| Crystal | Case | Functional | Remark | Result |
|---|---|---|---|---|
| an O vacancy with added 2 F near the interface of amorphous SiO2 on amorphous InGaZnO4 (model 2) | 0.5 Å into the amorphous InGaZnO4 from interface 2 | HISS | one site in one model; not checked against measurements | energy released on binding 2 free F atoms at constant charge 0 10.33 eV |
| an O vacancy with added 2 F near the interface of amorphous Al2O3 on amorphous InGaZnO4 | 2.0 Å into the amorphous Al2O3 from interface 1 | HSE06 | one site in one model; a lower structure may be missing; not checked against measurements | energy released on binding 2 free F atoms, for E_F = E_VBM of amorphous InGaZnO4 4.43 eV; total detachment energy of 2 F to free atoms, Fermi level at midgap of amorphous InGaZnO4 7.05 eV; total energy gain from adding 2 free F atoms, with the Fermi level at the bottom of the conduction band of amorphous InGaZnO4 9.68 eV |